Computed values

alpha-quartz O2Si in P3_221 was studied in r2SCAN, where its mass density equals 2.64 g/cc and its atomization energy per atom equals 6.47 eV per atom. In the lab, O2Si (P3221) shows a density of 2.65 g/cm³ (β-quartz (low-temperature form, trigonal), 293 K) and a cohesive energy of 6.41 eV per atom (α-quartz).
Within r2SCAN+rVV10, In2Po2Sb in P-3m1 is found to have a modulus of elasticity in shear of 12 GPa and a Young's modulus E of 30.8 GPa.
Li3O4V in P-43n was studied in r2SCAN+U, where its mass density equals 2.76 g/cc.
Na2ZnS2 in Ibam was studied in PBE, where its cell volume per atom equals 21.6 Å³/atom.